DFT results

A surface Zr atom (bonded to 6 O and H; 1.1 Å below the adsorbate-free surface's top heavy atom) beside intact adsorbed SiH2(NEt2)2 on clean m-ZrO2(-111) (surface concentration Γ = 0.75 nm⁻²) was studied in HSE06 ΔSCF on r²SCAN+rVV10 geometries (remark: its lab check passed, but had no case like this; less sure for a transition metal in a compound), where its Zr 3d5/2 relative binding energy (substrate line set to zero) equals 0.09 eV.